{"compound": "Ca9TeSe2C9", "space_group": "No. 189", "method": "WC", "calculated bandgap [eV]": 0.9}
{"compound": "Pb2GeBr6", "space_group": "No. 162", "method": "DFT (LDA)", "calculated bandgap [eV]": 2.0}